Cd4TeSe3 (I-42m) by HSE06 => computed band gap 1.42 eV
SbO(AsO4) (No. 15) by HSE06 => computed band gap 4.09 eV